Calculated properties

With AM05, we obtain for LaLuO$_3$ in P3m1 (+1.5% [11-20] uniaxial strain) a directional harmonic mean hole mass ⟨1/m$_h$*⟩⁻¹ of 1.105 m0.